| crystal | system | theory | remark | lower limit of log10 r_uptake(Ru(0001)) − log10 r_uptake(SiOCH) at 250 °C | lower limit of log10 r_uptake(Ru(0001)) − log10 r_uptake(SiOCH) at 350 °C | upper bound on log10 of the uptake-rate ratio, Ru(0001) to SiOCH, at 250 °C | upper bound on log10 of the uptake-rate ratio, Ru(0001) to SiOCH, at 350 °C |
|---|---|---|---|---|---|---|---|
| uncovered Ru(0001) compared with a SiOCH surrogate, methylated amorphous SiO₂ carrying 2.8 Si-bound CH₃ and 1.4 OH per nm² | initial uptake of tricarbonyl(trimethylenemethane)ruthenium after the inhibitor butylamine (100 Pa; a full layer wherever it stays), precursor at 10 Pa | transition-state theory on rev-vdW-DF2//r2SCAN+rVV10 (no better than guessing on published processes) | this method missed its lab check on sticking probabilities; first steps on ideal surfaces, not a film's selectivity; one patch of a glass that a learned potential made; the limits are for a further step that takes 1 s or no time; the slab may have a lower form; this approach missed its lab check on selectivity; uptake on Ru(0001) is rough; uptake on SiOCH may be too low | 5.1 | 4.2 | 7.5 | 8.3 |